Formula & Symmetry & Case & Theory & Result \\
\hline
Ba3CaTe4 & Cmmm, no. 65 & ε_biax = -2% in the (001) plane & LDA & volume 37.1 Å³ per atom \\
Ru2Sc3Zn & P4/mmm, no. 123 & - & vdW-DF2 & formation enthalpy -0.63 eV per atom \\
PdTa5 & Cmmm, no. 65 & - & EAM (force field) & volume 17.9 Å³ per atom \\
NiAs-type MgTe & - & ε_biax = +1% in the (0001) plane & AM05 & elastic strain energy 1.564 meV/atom; mean biaxial stress (tension positive) 0.968 GPa \\